DFT results

Compound  Symmetry  Case  Theory  Remark  Result
litharge (lead(II) oxide)  -  biaxial ε∥ = +2.25%, (001) plane  rev-vdW-DF2  -  lattice strain perpendicular to the (001) planes -3.668 %
TaNb₂CO₂  Cm, monoclinic  in the unit cell of TaNb₂CN₂  GGA-PBE  -  mean density of states in a window of roughly ±0.2 eV centred on EF 0.510 states/eV per atom
Sn₃Ge₃Si₄  Imm2, orthorhombic  -  SevenNet-0 (machine-learned potential)  -  K0 57 GPa
Cd₂Hg₃ZnTe₆  P3m1, trigonal  P3m1 ordering, 10% unlike pairs  DFT-LDA  doubtful: it includes the strain energy of another functional's geometry  E_rel (reference: P3m1 ordering, 20% unlike pairs) 0.556 meV/atom